isolated Cu_ad on Ru(0001) with a 1/4 ML S adlayer; RPBE (remark: not checked against measurements; the added element's arrangement is assumed); lowest hopping diffusion barrier 0.252 eV
single Ru adatom on the W(110) surface whose outermost layer is one-quarter Pd; RPBE (remark: not checked against measurements; the added element's arrangement is assumed); lowest hopping diffusion barrier 1.472 eV; surface exchange barrier 1.304 eV
Nb/Mo(110) (single adatom); RPBE (remark: the same calculation in r2SCAN+rVV10 missed its lab check on barriers); lowest hopping diffusion barrier 0.433 eV
single Ru adatom on the Cu(111) surface whose outermost layer is one-quarter Au; r2SCAN+rVV10 (remark: not checked against measurements; the added element's arrangement is assumed); lowest hopping diffusion barrier 0.329 eV
single Mo adatom on the Ta(110) surface whose outermost layer is one-quarter Ni; RPBE (remark: not checked against measurements; the added element's arrangement is assumed); lowest hopping diffusion barrier 1.430 eV; surface exchange barrier 0.334 eV
Cu/Rh(111) (single adatom); r2SCAN+rVV10 (remark: this method missed its lab check on barriers; the slab's magnetism may be an artefact); lowest hopping diffusion barrier 0.120 eV